Calculated properties

Calculations on titanium diselenide (TiSe2) (P42/nmc) (at 4 GPa) with GGA-PBE yield a density of states at the Fermi level of 0.099 states/eV per atom.

With GGA-PBEsol, we obtain for CoNi2Si6 (Immm) a density of states at the Fermi level of 0.146 states/eV per atom.

With r2SCAN+rVV10, we obtain for In2TeS (R-3m) a density of states at the Fermi level of 0.502 states/eV per atom and a mean Fermi velocity of 7.792 10⁵ m/s.

Calculations on Ti6BSi2 (P-62m) (+3% shear strain between [1-100] and [0001]) with AM05 yield a density of states at the Fermi level of 0.612 states/eV per atom.

Calculations on FeNbSe4 (Cm) (+0.5% biaxial strain in the (100) plane) with PBE+rVV10L yield a density of states at the Fermi level of 0.326 states/eV per atom.

With GGA-PBE, we obtain for cubic Laves phase ZrZn2 a density of states at the Fermi level of 1.600 states/eV per atom.

With GGA-PBEsol, we obtain for TaMoCN (Cm) (on the lattice of TaNbCN) a density of states at the Fermi level of 0.147 states/eV per atom.

With GGA-PBEsol, we obtain for PdPtGeSi (Pm) a density of states at the Fermi level of 0.256 states/eV per atom.